orthorhombic CsNbSe3 [Cmc2_1] / r²SCAN+rVV10 / ΔEf -1.2 eV/atom
tetragonal ThBeGa2B [I4mm] / isotropic Eliashberg theory in PBEsol / isotropic Eliashberg Tc 0.4 K
BiSbO2I2 [Pmma] / r²SCAN+D4 / electron density-of-states effective mass 0.88 m0 / minimum energy separation to the next conduction band for states near the CBM 0.48 eV / electron effective mass in the lightest direction 0.21 m0 / energy separation to the next conduction band at the CBM 0.72 eV / DOS effective mass md* for holes 2.88 m0 / minimum splitting between the top two valence bands near the VBM 0.00 eV
orthorhombic Na2AgBi [Cmcm] / DFT (r2SCAN) / magnetization M 0.0 Bohr magnetons per atom
tetragonal Li3Al [I4/mmm] / DFT (r2SCAN) / ω_log (r2SCAN) 19.0 meV / defect-free London length λL with the r2SCAN functional 47 nm / clean-limit coherence length (r2SCAN) 350 nm / superconducting gap variation over the Fermi surface (r2SCAN) 22 % / λ⟨ω²⟩ (r2SCAN) 351 meV²
monoclinic Ba2(O2)F2 [C2/m] / BEEF-vdW / magnetization M 0.0 Bohr magnetons per atom
Pt4Zn5Ge3 [P-43m] / DFT (r2SCAN) / ρ 10.64 g/cc / decomposition energy (negative if stable) 49 meV/atom / crystal binding energy relative to isolated atoms 3.86 eV/atom / D(EF) 0.39 per eV per atom
tetragonal RbAu5P2 [I4/mmm], element: Rb / PBEsol, harmonic / lowest Γ-point optical phonon frequency (PBEsol, negative if imaginary) -13 cm⁻¹ / GGA-PBEsol frequency of the top Gamma-point phonon excluding the LO shift 432 cm⁻¹ / lowest phonon frequency at cell-doubling q-points (PBEsol, negative if imaginary) -9 cm⁻¹ / most negative imaginary-mode wavenumber calculated with the PBEsol functional (0 if none) -13 cm⁻¹ / ω_max (PBEsol phonons) 441 cm⁻¹